Simulation summary

formula; space group; case; functional; remark; result
Cs1 O1 Rb1; F-43m; -; PBE; -; "hole effective mass (harmonic mean over directions) 2.430 m_0; C11 55.77 GPa; C12 3.53 GPa; C44 -0.58 GPa"
MgHg3Ge2Se8; C2; -; r²SCAN; doubtful; hole effective mass (harmonic mean over directions) 0.298 m_0
Cd2 Se1 Te1; Cm; under uniaxial strain of +3% in the [010] direction, other dimensions fixed; vdW-DF-cx; -; "hole effective mass (harmonic mean over directions) 0.161 m_0; strain energy 5.697 meV per atom; tension-positive uniaxial stress 1.909 GPa"
Al2 Ba1 O6 Zr1; R32; -; PBEsol; -; hole effective mass (harmonic mean over directions) 1.040 m_0